According to r2SCAN, TiMoGaC (P-3m1) (remark: metallic, and in good metals electrons carry most of the heat) has a bulk/shear modulus ratio of 1.47, a compressional wave velocity of 6.97 km/s, a shear sound velocity of 4.16 km/s, a mean acoustic wave velocity of 4.61 km/s, a Debye temperature of 578 K and an amorphous limit of the lattice thermal conductivity of 1.5 W/(m·K).

According to r2SCAN, Sr2MgAu2 (C2/m) (remark: metallic, and in good metals electrons carry most of the heat) has a bulk/shear modulus ratio of 2.55, a compressional wave velocity of 2.78 km/s, a shear sound velocity of 1.41 km/s, a mean acoustic wave velocity of 1.58 km/s, a Debye temperature of 155 K and an amorphous limit of the lattice thermal conductivity of 0.34 W/(m·K).

At the r2SCAN level, CsRuInH6 (P312) shows a bulk/shear modulus ratio of 4.29, a compressional wave velocity of 3.40 km/s, a shear sound velocity of 1.44 km/s, a mean acoustic wave velocity of 1.62 km/s, a Debye temperature of 198 K and an amorphous limit of the lattice thermal conductivity of 0.59 W/(m·K).

According to r2SCAN, CaIn2Sn (P4/mmm) (remark: metallic, and in good metals electrons carry most of the heat) has a bulk/shear modulus ratio of 2.63, a compressional wave velocity of 3.31 km/s, a shear sound velocity of 1.66 km/s, a mean acoustic wave velocity of 1.86 km/s, a Debye temperature of 187 K and an amorphous limit of the lattice thermal conductivity of 0.42 W/(m·K).

According to r2SCAN, Sc6Zn23Si (Fm-3m) (remark: metallic, and in good metals electrons carry most of the heat) has a bulk/shear modulus ratio of 1.96, a compressional wave velocity of 4.97 km/s, a shear sound velocity of 2.74 km/s, a mean acoustic wave velocity of 3.05 km/s, a Debye temperature of 364 K and an amorphous limit of the lattice thermal conductivity of 0.93 W/(m·K).

According to r2SCAN, La5Ag4Au (P4/mmm) (remark: metallic, and in good metals electrons carry most of the heat) has a bulk/shear modulus ratio of 3.12, a compressional wave velocity of 3.22 km/s, a shear sound velocity of 1.53 km/s, a mean acoustic wave velocity of 1.72 km/s, a Debye temperature of 169 K and an amorphous limit of the lattice thermal conductivity of 0.38 W/(m·K).

At the r2SCAN level, DyCr6Ge6 (Amm2) (remark: metallic, and in good metals electrons carry most of the heat) shows a bulk/shear modulus ratio of 1.04, a compressional wave velocity of 5.08 km/s, a shear sound velocity of 3.30 km/s, a mean acoustic wave velocity of 3.62 km/s, a Debye temperature of 429 K and an amorphous limit of the lattice thermal conductivity of 1.0 W/(m·K).

According to r²SCAN+U, Fe13O15 (P-1) has a bulk/shear modulus ratio of 2.31, a compressional wave velocity of 6.69 km/s, a shear sound velocity of 3.51 km/s, a mean acoustic wave velocity of 3.92 km/s, a Debye temperature of 532 K and an amorphous limit of the lattice thermal conductivity of 1.6 W/(m·K).

At the r2SCAN level, YRh2GaSi (P4/nmm) (remark: metallic, and in good metals electrons carry most of the heat) shows a bulk/shear modulus ratio of 3.53, a compressional wave velocity of 5.28 km/s, a shear sound velocity of 2.39 km/s, a mean acoustic wave velocity of 2.70 km/s, a Debye temperature of 313 K and an amorphous limit of the lattice thermal conductivity of 0.85 W/(m·K).

At the r2SCAN level, ScNi6Al6 (Immm) (remark: metallic, and in good metals electrons carry most of the heat) shows a bulk/shear modulus ratio of 1.75, a compressional wave velocity of 7.09 km/s, a shear sound velocity of 4.04 km/s, a mean acoustic wave velocity of 4.49 km/s, a Debye temperature of 569 K and an amorphous limit of the lattice thermal conductivity of 1.5 W/(m·K).

At the r2SCAN level, Mg3PdIn (C2/m) (remark: metallic, and in good metals electrons carry most of the heat) shows a bulk/shear modulus ratio of 1.73, a compressional wave velocity of 4.67 km/s, a shear sound velocity of 2.67 km/s, a mean acoustic wave velocity of 2.96 km/s, a Debye temperature of 322 K and an amorphous limit of the lattice thermal conductivity of 0.74 W/(m·K).

At the r2SCAN level, Ca2NiPd2 (Immm) (remark: metallic, and in good metals electrons carry most of the heat) shows a bulk/shear modulus ratio of 2.51, a compressional wave velocity of 4.54 km/s, a shear sound velocity of 2.32 km/s, a mean acoustic wave velocity of 2.59 km/s, a Debye temperature of 284 K and an amorphous limit of the lattice thermal conductivity of 0.69 W/(m·K).

According to r2SCAN, ZnSe (P63mc) has a bulk/shear modulus ratio of 2.17, a compressional wave velocity of 4.47 km/s, a shear sound velocity of 2.39 km/s, a mean acoustic wave velocity of 2.67 km/s, a Debye temperature of 280 K and an amorphous limit of the lattice thermal conductivity of 0.64 W/(m·K). Measurements on ZnSe (F-43m) find a longitudinal speed of sound of 4.37 km/s and a transverse speed of sound of 2.46 km/s. Measurements on ZnSe (zincblende, F-43m) find a Debye temperature of 271 K (calorimetric, low-temperature limit).

According to r2SCAN, BaSn2O3 (Imma) has a bulk/shear modulus ratio of 4.15, a compressional wave velocity of 2.97 km/s, a shear sound velocity of 1.27 km/s, a mean acoustic wave velocity of 1.43 km/s, a Debye temperature of 153 K and an amorphous limit of the lattice thermal conductivity of 0.40 W/(m·K).

At the r2SCAN level, Ti4VSiSb2 (I4/mcm) (remark: metallic, and in good metals electrons carry most of the heat) shows a bulk/shear modulus ratio of 1.73, a compressional wave velocity of 6.00 km/s, a shear sound velocity of 3.43 km/s, a mean acoustic wave velocity of 3.81 km/s, a Debye temperature of 442 K and an amorphous limit of the lattice thermal conductivity of 1.1 W/(m·K).

According to r2SCAN, Ag2MgTeSe4 (Imma) (remark: metallic, and in good metals electrons carry most of the heat) has a bulk/shear modulus ratio of 2.64, a compressional wave velocity of 3.94 km/s, a shear sound velocity of 1.98 km/s, a mean acoustic wave velocity of 2.22 km/s, a Debye temperature of 234 K and an amorphous limit of the lattice thermal conductivity of 0.55 W/(m·K).

At the r²SCAN+rVV10 level, C7H6Br2N4Zn (P2_1/c) shows a bulk/shear modulus ratio of 2.30, a compressional wave velocity of 3.27 km/s, a shear sound velocity of 1.72 km/s, a mean acoustic wave velocity of 1.92 km/s, a Debye temperature of 245 K and an amorphous limit of the lattice thermal conductivity of 0.69 W/(m·K).

At the r2SCAN level, CrFe2Ni (I4/mmm) (remark: metallic, and in good metals electrons carry most of the heat) shows a bulk/shear modulus ratio of 1.72, a compressional wave velocity of 5.94 km/s, a shear sound velocity of 3.40 km/s, a mean acoustic wave velocity of 3.78 km/s, a Debye temperature of 495 K and an amorphous limit of the lattice thermal conductivity of 1.4 W/(m·K).

According to r²SCAN+rVV10, SrCaCuSb2 (Cmc21) (remark: metallic, and in good metals electrons carry most of the heat) has a bulk/shear modulus ratio of 1.96, a compressional wave velocity of 3.77 km/s, a shear sound velocity of 2.08 km/s, a mean acoustic wave velocity of 2.32 km/s, a Debye temperature of 227 K and an amorphous limit of the lattice thermal conductivity of 0.48 W/(m·K).

At the r2SCAN level, YAlCO (P6_3mc) shows a bulk/shear modulus ratio of 1.51, a compressional wave velocity of 8.29 km/s, a shear sound velocity of 4.92 km/s, a mean acoustic wave velocity of 5.44 km/s, a Debye temperature of 683 K and an amorphous limit of the lattice thermal conductivity of 1.8 W/(m·K).

At the r²SCAN+rVV10 level, Ba8Rh3Au (R-3m) (remark: metallic, and in good metals electrons carry most of the heat) shows a bulk/shear modulus ratio of 2.09, a compressional wave velocity of 2.02 km/s, a shear sound velocity of 1.09 km/s, a mean acoustic wave velocity of 1.22 km/s, a Debye temperature of 104 K and an amorphous limit of the lattice thermal conductivity of 0.19 W/(m·K).

At the r2SCAN level, AuInZrS3 (Cmcm) shows a bulk/shear modulus ratio of 2.10, a compressional wave velocity of 4.01 km/s, a shear sound velocity of 2.16 km/s, a mean acoustic wave velocity of 2.42 km/s, a Debye temperature of 253 K and an amorphous limit of the lattice thermal conductivity of 0.58 W/(m·K).

According to r²SCAN+rVV10, TlAcS2 (R-3m) has a bulk/shear modulus ratio of 2.05, a compressional wave velocity of 3.27 km/s, a shear sound velocity of 1.78 km/s, a mean acoustic wave velocity of 1.98 km/s, a Debye temperature of 188 K and an amorphous limit of the lattice thermal conductivity of 0.39 W/(m·K).

According to r2SCAN, Mg5Au6 (Immm) (remark: metallic, and in good metals electrons carry most of the heat) has a bulk/shear modulus ratio of 3.43, a compressional wave velocity of 3.36 km/s, a shear sound velocity of 1.54 km/s, a mean acoustic wave velocity of 1.74 km/s, a Debye temperature of 197 K and an amorphous limit of the lattice thermal conductivity of 0.52 W/(m·K).